| Crystal | Method | Remark | Formation energy when neutral (from bcc Cr) [eV] |
|---|---|---|---|
| Cr adsorbed on free-standing single-layer 2H-MoSe₂ | rev-vdW-DF2 | not checked against measurements | 3.19 |